First-principles data

When the dissociation of gaseous CrOF<sub>2</sub>⁺ into CrOF and F⁺ is calculated with ωB97M-V//ωB97X-D3(BJ) (remark: not checked against measurements), the dissociation energy at 0 K is 10.95 eV.
When the aqueous equilibrium [Cd(C3H4N2)(H2O)5]²⁺ ⇌ [Cd(C3H3N2)(H2O)5]⁺ + H⁺ (ligand, in any protonation state: pyrazole) is calculated with r2SCAN-D4/SMD//B3LYP-D4 with no outer waters and a literature proton hydration energy (remark: the same calculation in ωB97M-V/SMD missed its lab check; the method's mean absolute error on like measurements is 4.0 log units), the acid dissociation exponent at 25 °C is 8.8.
We ran DD-PBE0 on HSE06 geometries on a carbon-for-oxygen substitution (C<sub>O</sub>) in monoclinic zirconia (P2<sub>1</sub>/c) (charge -1, spin 1/2, on the O site with 4 Zr at a mean 2.21 Å, about C1 symmetry, nucleus: Zr with 6 O at 2.10 to 2.25 Å and 1 C at 2.24 Å, 2.24 Å from the atom with the most spin) (remark: this charge is never the stable one) and found that its ⁹¹Zr quadrupole coupling constant C<sub>Q</sub> is 32.0 MHz and its spin-up minus spin-down electron count in the atom's Voronoi cell is -0.002 electrons.
We ran scalar-relativistic r2SCAN on a two-atom system of uncharged Y and Ba in free space (interaction energy as a fraction of the bare internuclear repulsion, lowest state identified) (remark: not checked against measurements) and found that its screening function of the repulsive pair potential at 0.35 Å is 0.0931, its screening function of the repulsive pair potential at 0.4 Å is 0.0729, its screening function of the repulsive pair potential at 0.45 Å is 0.0589, its screening function of the repulsive pair potential at 0.5 Å is 0.0486, its screening function of the repulsive pair potential at 0.6 Å is 0.0336 and its screening function of the repulsive pair potential at 0.7 Å is 0.0230.
When Li<sub>2</sub>CuP (P6<sub>3</sub>/mmc) (structure optimized with r2SCAN) is calculated with r²SCAN, the ⟨v<sub>F</sub>⟩ is 6.29 ×10⁵ m/s.
We ran HSE06-D3(BJ)//r2SCAN+rVV10 on the reaction O-H* + Ru(C6H6)(chd) → O-Ru(C6H6)(chd·H)* (Ru(C6H6)(chd) = (benzene)(1,3-cyclohexadiene)ruthenium) on Cu<sub>2</sub>O(100) with 5.6 bridging OH/nm² (model of native copper oxide) (slab cell with a surface area of 1.43 nm²) (remark: not checked against measurements) and found that its reaction energy to the adsorbed products, relative to the separated reactants is -0.07 eV.
We ran transition-state theory with Eckart tunneling on r2SCAN-D4//ωB97X-D3(BJ) on the gas-phase ligand exchange Ir(MeCp)(cod) + Al(CH3)3 → Ir(CH3)(cod) + Al(MeCp)(CH3)2 (cod: 1,5-cyclooctadiene) (remark: not checked against measurements; in ωB97M-V at 300 °C it's limited by the products' separation, so only an upper bound; part of the path wasn't followed, so the barrier may be higher) and found that its log₁₀ of the rate coefficient in cm³ molecule⁻¹ s⁻¹ at 100 °C in the high-pressure limit is -30.9, its log₁₀ of the rate coefficient in cm³ molecule⁻¹ s⁻¹ at 200 °C in the high-pressure limit is -26.1, its log₁₀ of the rate coefficient in cm³ molecule⁻¹ s⁻¹ at 300 °C in the high-pressure limit is -22.9 and its log₁₀ of the rate coefficient in cm³ molecule⁻¹ s⁻¹ at 400 °C in the high-pressure limit is -20.7.
We ran r2SCAN+rVV10 on NMe3 adsorbed on bare β-Mo2N(001) (molecularly adsorbed at 0.69 per nm²) (remark: the surface is metastable, as it has a lower form) and found that its minimum N-Mo distance between adsorbate N and surface Mo is 2.37 Å and its largest Δr(C–N) upon adsorption is 0.029 Å.
When an O atom (bonded to 3 In; 3.33 Å from the defect) at an O vacancy (charge +2; the missing O was bonded to 4 In; nearest metals In at 2.5 Å, In at 2.6 Å, In at 2.6 Å, In at 2.8 Å and In at 3.3 Å) in In<sub>2</sub>O<sub>3</sub> (amorphous) is calculated with HSE06 on r2SCAN geometries (remark: such values missed their lab check; a learned potential made the glass), the ¹⁷O quadrupole coupling C_Q (eQV_zz/h) is 4.43 MHz.
We ran r2SCAN with HSE06 band edges on P on B's site in BN (F-43m) (remark: an unsure finite-size correction) and found that its zero-phonon energy for hole capture at a centre of charge +1 is 4.31 eV, its relaxation energy E<sub>rel</sub> (hole capture, initial charge +1) is 1.48 eV, its mean energy of the phonons coupled to hole capture by a centre of charge +1 is 102 meV, its lower bound on the HR factor for hole capture at charge +1 is 14.5, its classical barrier for nonradiative hole capture in charge state +1 is 1.37 eV and its emission bandwidth at 300 K for hole capture by a center of charge +1 is 0.93 eV.
We ran r2SCAN+rVV10//rev-vdW-DF2 on SiClCH₃(ads) → SiCH₃(ads) + Cl(ads) on Ni-terminated δ-Ni₂Si(100) (axes b < a < c) (remark: not checked against measurements) and found that its reaction energy for separately adsorbed reactants and products is -0.19 eV.
We ran RPBE on r2SCAN geometries on vacancy-mediated molybdenum diffusion in zirconium (Zr) (P6<sub>3</sub>/mmc) (Zr-site substitutional–vacancy pair, vacancy also on the Zr site) (remark: the same calculation in r2SCAN missed its lab check on differences between solutes; a lower path may be missing) and found that its diffusion activation energy at the equilibrium vacancy concentration is 2.49 eV and its Q at fixed vacancy concentration is 0.43 eV.
When an In vacancy with added H near the interface of amorphous HfO2 on amorphous In2O3 (3.0 Å into the amorphous In2O3 from interface 1) is calculated with HSE (remark: one site in one model; shallow levels aren't counted; includes a wider rearrangement of the stack), the energetically favored charge state with the Fermi level at the top of the valence band of amorphous In<sub>2</sub>O<sub>3</sub> is 4 e and the stable charge state at the CBM of amorphous In<sub>2</sub>O<sub>3</sub> is -2 e.
When diffusion of the Al vacancy along the coincidence interface of NiAl(110) with bcc Ta(110) (coincidence lattice with 2:3 surface cells, θ = 0°, ε(Ta) = 0.1%, 0.1%) is calculated with RPBE (remark: the same calculation in r2SCAN missed its lab check; an idealized interface), the energy of the defect at the boundary minus that of the same defect in bulk NiAl is -0.20 eV.
When NiSi growth by thermal ALD from the tetramethylethylenediamine complex Ni(tmeda)Cl<sub>2</sub> followed by Si<sub>3</sub>H<sub>8</sub> on a NiSi(111) surface terminated by both Ni and Si (doses: 10 Pa for 2 s then 100 Pa for 10 s, with 5 s purges, tmeda: tetramethylethylenediamine) is calculated with a mean-field microkinetic model on RPBE//rev-vdW-DF2 (worse than guessing on published processes) (remark: this model missed its lab check; growth from the precursor alone may be false; the model has no sink for the precursor's carbon, so any that stays limits growth; some by-products' volatility is assumed; the precursor may be bound too weakly, as this method favours another spin; a dose's limit may be the assumed depth at some temperatures), the bottom of the ALD process temperature window, scan of 50–400 °C is 275 °C.
We ran r²SCAN on SiO2 (P3121) (α-quartz structure, in tension along [0001], other stresses relaxed) (remark: this method missed its lab check; in r2SCAN an instability sets in before the peak; the crystal gives way abruptly) and found that its ideal strength in tension (first peak of the true stress vs. strain curve) is 82.6 GPa.